Calculated properties

formula	symmetry	case	method	remark	result
elemental silicon	Fd-3m, cubic	pulled along [100] under a steady isostatic pressure of 8 GPa, otherwise free to deform, stress and strain zeroed after pressurization	RPBE	not checked against measurements; in r2SCAN an instability sets in before the peak	ideal tensile strength σ_ideal at the first Cauchy stress maximum 28.8 GPa; engineering tensile strain at peak stress 22.5 %
aluminium nitride	P63mc, hexagonal	ordered alloy with Fe substituting for 1 of 8 Al atoms, wurtzite phase, neutral Al7FeN8 cell with P3m1 symmetry, under uniaxial tensile stress in the [0001] direction	PBEsol	not checked against measurements; earlier instabilities weren't tested	ideal tensile strength σ_ideal at the first Cauchy stress maximum 40.1 GPa; engineering tensile strain at peak stress 16.6 %; ideal tensile strength change (σ_alloy − σ_host)/σ_host -2.4 %
Hg substituting for Al at the Σ7 (321)[-111] symmetric tilt grain boundary in fcc Al	-	uniaxial tensile strain along the GB normal at 0 K with fixed transverse dimensions, one mercury atom per 0.30 nm² of GB, bicrystal of 52 sites, 4.9 Å wide at its narrowest, 14 Å between GBs	RPBE	not checked against measurements; a rearranged structure's, as it gave way in part first, so it may depend much on the loading steps; usually a few % past an instability	σ_ideal (peak normal tensile stress) 5.2 GPa